Computed values

Task: estimate the r2SCAN result for orthorhombic Ga2IrLa6 in Amm2.
Answer: L* 81, color coordinate a* 0.00, b* (CIELAB color) 5 and C* 5

Q: What does r2SCAN give for La2Ru2CP2 in C2/m?
A: The L* is 74, the color coordinate a* is 0.00, the b* (CIELAB color) is 5 and the C* is 5.

Task: estimate the r2SCAN result for Cu2Au3Zn3 in P-62m.
Answer: L* 84, color coordinate a* -1, b* (CIELAB color) 4 and C* 4

Q: What does r2SCAN give for LaNi4P12 in Im-3?
A: The L* is 76, the color coordinate a* is 3, the b* (CIELAB color) is 1 and the C* is 4.